When the GeO2/Ge(001) heterojunction with N replacing an interfacial Ge atom (sheet concentration of 1.55×10¹⁴ atoms/cm²) is calculated with DFT-r2SCAN (remark: another sort of site lies lower; energies inside the oxide are probably several eV too high; an idealized interface; this method failed its lab check), the energy relative to the main interface site (in place of O, in the interior of GeO2) is 0.31 eV and the energy relative to the main interface site (in place of Ge, in the interior of GeO2) is 6.93 eV.

When Te in place of Si at the interface of C49-TiSi2(131) on Si(111) (0.65×10¹⁴ per cm²) is calculated with DFT-r2SCAN (remark: the reference site may not be converged; an idealized interface; this method failed its lab check), the segregation energy (from the interior of Si) is -2.23 eV and the segregation energy (from the interior of C49-TiSi2) is -2.36 eV.